Calculated properties

## a free-standing (100) film of 6 cation layers cut from antipolar orthorhombic (Pbca) Hf0.5Zr0.5O2, indexed on a 10.0 × 5.2 × 5.1 Å cell, Hf and Zr in alternate planes, with 3 H2O taken up on each face per 27 Å² cell
one-shot HSE06 on r2SCAN+rVV10 orbitals and geometries results
remark: not checked against measurements; some molecules are loosely bound and turn easily; sensitive to the arrangement of H; the k-mesh can miss a band edge
energy from the valence band maximum to the vacuum level (average of both surfaces): 7.29 eV
electron affinity χ (two-surface average): 1.42 eV

## a free-standing (110) film of 8 cation layers cut from tetragonal (P42/nmc) HfO2, indexed on a 3.6 × 3.6 × 5.2 Å cell, in-plane lattice relaxed, with areas as cut, bare
one-shot HSE06 on r2SCAN+rVV10 orbitals and geometries results
remark: not checked against measurements; the k-mesh can miss a band edge
surface ionization potential on the side where the vacuum level lies higher: 8.52 eV
ionization energy of the surface with the lower vacuum level: 8.44 eV
E_vac − E_CBM at the surface with the higher vacuum level: 3.09 eV
electron affinity of the surface with the lower vacuum level: 3.01 eV